Calculated properties

We ran rev-vdW-DF2 + harmonic transition-state theory on H diffusion from a deeper to a shallower site at Al/Ru-terminated RuAl(110) (1.3 H atoms/nm², from its most stable site up to 2.15 Å deep to that on the surface, no tunneling) (remark: not checked against measurements; almost no barrier, so only a formal rate) and found that its log10 of the rate coefficient in 1/s at 200 °C is 13.0, its log10 of the rate coefficient in 1/s at 300 °C is 13.1 and its log10 of the rate coefficient in 1/s at 400 °C is 13.1.
When outward transport of fluorine atoms at the PtSi (011) facet terminated by silicon (axes b < a < c, 1.3 F atoms/nm², from its most stable site 2.37 to 4.73 Å deep to that up to 2.37 Å deep) is calculated with rev-vdW-DF2 + harmonic transition-state theory (remark: not checked against measurements), the log10 of the rate coefficient in 1/s at 200 °C is 1.1, the log10 of the rate coefficient in 1/s at 300 °C is 3.2 and the log10 of the rate coefficient in 1/s at 400 °C is 4.6.
When migration of atomic hydrogen out toward the stepped (211) face of rhodium (the most weakly bound atom of an adsorbed layer of 15.5 H atoms/nm² (11 per cell), with the others left on the surface, from its most stable site up to 2.15 Å deep to that on the surface, no tunneling) is calculated with rev-vdW-DF2 + harmonic transition-state theory (remark: not checked against measurements), the log10 of the rate coefficient in 1/s at 200 °C is 10.5, the log10 of the rate coefficient in 1/s at 300 °C is 10.9 and the log10 of the rate coefficient in 1/s at 400 °C is 11.2.
When the reaction Ti-O + NH3 → Ti-NH2 + H-O of one molecule with one Ti-O bond in vitreous SrTiO$_{3}$ (at one 1.92 Å bond picked as typical, with the attacked Ti bonded to 5 O, and the leaving O to 3 Ti and 2 Sr at angles of 84°, 92°, 102° and 114° to the bond) is calculated with transition-state theory on r2SCAN+rVV10 (remark: not checked against measurements; a learned potential made the glass; other bonds change too; may be several orders of magnitude too high; the search is unsure in glasses with a metal; includes the molecule's move from another atom, where it may react more easily; the attacked bond doesn't fully break; no tunnelling or back reaction), the log10 of the first-order rate constant in s⁻¹ at 25 °C for a molecule adjacent to the bond is -4.1.
We ran rev-vdW-DF2 + harmonic transition-state theory on outward fluorine transport at the (110)-oriented niobium surface (1.6 F atoms/nm², from its most stable site up to 2.15 Å deep to that on the surface) (remark: not checked against measurements) and found that its log10 of the rate coefficient in 1/s at 200 °C is 10.2, its log10 of the rate coefficient in 1/s at 300 °C is 10.6 and its log10 of the rate coefficient in 1/s at 400 °C is 10.9.
When the reaction Zn-O + H2 → Zn-H + H-O of one molecule with one Zn-O bond in vitreous Zn$_{2}$SiO$_{4}$ (at one 2.07 Å bond picked as typical, with the attacked Zn bonded to 5 O, and the leaving O to 1 Si and 3 Zn at angles of 96°, 117° and 121° to the bond) is calculated with transition-state theory on r2SCAN+rVV10 (remark: not checked against measurements; a learned potential made the glass; the search is unsure in glasses with a metal; reducing the cations instead may be far more favourable; a higher saddle may lie on the way; no tunnelling or back reaction), the log10 of the first-order rate constant in s⁻¹ at 400 °C for a molecule adjacent to the bond is 4.8, the log10 of the reaction rate per bond in s⁻¹ at 400 °C, in equilibrium with the gas at 1 bar is -8.2, the log10 of the first-order rate constant in s⁻¹ at 900 °C for a molecule adjacent to the bond is 8.2 and the log10 of the reaction rate per bond in s⁻¹ at 900 °C, in equilibrium with the gas at 1 bar is -1.9.
We ran rev-vdW-DF2 + harmonic transition-state theory on C out-diffusion at the Ni-terminated δ-Ni$_{2}$Si(100) surface (axes b < a < c, 1.9 C atoms/nm², from its most stable site 2.15 to 4.3 Å deep to that up to 2.15 Å deep) (remark: not checked against measurements; the saddle leads to a state with a displaced host atom) and found that its log10 of the rate coefficient in 1/s at 200 °C is 5.5, its log10 of the rate coefficient in 1/s at 300 °C is 6.8 and its log10 of the rate coefficient in 1/s at 400 °C is 7.8.
When inward diffusion of N at the Al/Ni-terminated NiAl(110) surface (the most weakly bound atom of an adsorbed layer of 10.0 N atoms/nm² (7 per cell), with the others left on the surface, from its most stable site on the surface to that up to 2.15 Å deep) is calculated with rev-vdW-DF2 + harmonic transition-state theory (remark: not checked against measurements; the layer reconstructs the surface, and other reconstructions may be lower; metastable, as a structure with a displaced host atom lies over 1 eV lower), the log10 of the rate coefficient in 1/s at 200 °C is -4.1, the log10 of the rate coefficient in 1/s at 300 °C is -1.2 and the log10 of the rate coefficient in 1/s at 400 °C is 0.9.
We ran BEEF-vdW + harmonic transition-state theory on rescaled rev-vdW-DF2 geometries and vibrations on outward transport of fluorine atoms at the Mo$_{3}$Si (110) facet terminated by silicon (the most weakly bound atom of an adsorbed layer of 10.3 F atoms/nm² (7 per cell), with the others left on the surface, from its most stable site up to 2.15 Å deep to that on the surface) (remark: not checked against measurements; the saddle leads to a state with another adatom moved) and found that its log10 of the rate coefficient in 1/s at 200 °C is 11.0, its log10 of the rate coefficient in 1/s at 300 °C is 11.3 and its log10 of the rate coefficient in 1/s at 400 °C is 11.6.
We ran BEEF-vdW + harmonic transition-state theory on rescaled rev-vdW-DF2 geometries and vibrations on inward diffusion of F at the Mo(100) surface (1.3 F atoms/nm², from its most stable site on the surface to that up to 2.15 Å deep) (remark: not checked against measurements) and found that its log10 of the rate coefficient in 1/s at 200 °C is -48.6, its log10 of the rate coefficient in 1/s at 300 °C is -38.0 and its log10 of the rate coefficient in 1/s at 400 °C is -30.6.
When the reaction Si-O + CH3OH → Si-OCH3 + H-O of one molecule with one Si-O bond in vitreous La$_{2}$Si$_{2}$O$_{7}$ (at one 1.62 Å bond picked for a low transition state, with the attacked Si bonded to 4 O, and the leaving O to 1 Si and 2 La at angles of 85° and 125° to the bond) is calculated with transition-state theory on r2SCAN+rVV10 (remark: not checked against measurements; a learned potential made the glass; other bonds change too; may be several orders of magnitude too high; the search is unsure in glasses with a metal; includes the molecule's move from another atom, where it may react more easily; rough, as the saddle's unstable mode wasn't resolved; no tunnelling or back reaction), the log10 of the first-order rate constant in s⁻¹ at 25 °C for a molecule adjacent to the bond is -4.3.
When the gas-phase reaction Nb((CH3)3CN)(N(CH3)2)3 → NbH((CH3)3CN)(N(CH3)2)2 + CH3NCH2 is calculated with transition-state theory on CCSD(T)//PBE0-D3(BJ) with Lindemann falloff (remark: the same calculation in ωB97M-V missed its lab check on main-group rates; the saddle lies below the separated products), the common logarithm of the gas-phase rate coefficient in s⁻¹ at 300 °C, N$_{2}$ pressure 100 Pa is -2.8.
When inward O diffusion at the ε-TaN(10-11) surface with N termination (1.2 O atoms/nm², from its most stable site on the surface to that up to 2.15 Å deep) is calculated with r2SCAN+rVV10 + harmonic transition-state theory on rescaled rev-vdW-DF2 geometries and vibrations (remark: not checked against measurements), the log10 of the rate coefficient in 1/s at 200 °C is -15.9, the log10 of the rate coefficient in 1/s at 300 °C is -10.9 and the log10 of the rate coefficient in 1/s at 400 °C is -7.5.
When the reaction Mg-O + NH3 → Mg-NH2 + H-O of one molecule with one Mg-O bond in amorphous MgSiO3 (at one 1.91 Å bond picked for a low transition state, with the attacked Mg bonded to 5 O, and the leaving O to 1 Si and 2 Mg at angles of 88° and 170° to the bond) is calculated with transition-state theory on r2SCAN+rVV10 (remark: not checked against measurements; a learned potential made the glass; other bonds change too; may be several orders of magnitude too high; the search is unsure in glasses with a metal; includes the molecule's move from another atom, where it may react more easily; the attacked bond doesn't fully break; no tunnelling or back reaction), the log10 of the first-order rate constant in s⁻¹ at 25 °C for a molecule adjacent to the bond is -6.3.
We ran transition-state theory on r2SCAN+rVV10 on the reaction Si-O + H2S → Si-SH + H-O of one molecule with one Si-O bond in F-doped silicon oxide (SiOF) with 7 at.% F (amorphous Si$_{36}$F$_{8}$O$_{68}$ model) (at one 1.59 Å bond picked as typical, with the attacked Si bonded to 1 F and 3 O, and the leaving O to 2 Si at an angle of 153° to the bond) (remark: not checked against measurements; the glass is a bond-switching model; may be several orders of magnitude too high; rough, as the saddle's unstable mode wasn't resolved; the attacked bond doesn't fully break; no tunnelling or back reaction) and found that its log10 of the first-order rate constant in s⁻¹ at 25 °C for a molecule adjacent to the bond is -27.9 and its log10 of the reaction rate per bond in s⁻¹ at 25 °C, in equilibrium with the gas at 1 bar is -31.2.
We ran rev-vdW-DF2 + harmonic transition-state theory on outward oxygen transport at the (111)-oriented iridium surface (the most weakly bound atom of an adsorbed layer of 15.5 O atoms/nm² (9 per cell), with the others left on the surface, from its most stable site 2.15 to 4.3 Å deep to that up to 2.15 Å deep) (remark: not checked against measurements; a lower route may have been missed; the saddle leads to a state with a displaced host atom) and found that its log10 of the rate coefficient in 1/s at 200 °C is -12.8, its log10 of the rate coefficient in 1/s at 300 °C is -8.2 and its log10 of the rate coefficient in 1/s at 400 °C is -5.1.